When NiAuCd2 in R3m is calculated with HISS, the density of states within about 0.2 eV of the Fermi level is 0.310 states/eV per atom and the mean Fermi velocity is 9.485 10⁵ m/s.

When Sc3N in R-3c is calculated with SevenNet-0 (machine-learned potential), the energy of formation is -1.0 eV/atom.